According to r²SCAN, monoclinic Al1 Li1 N3 V1 in Cc has a magnetization M of 0.0 μB/atom.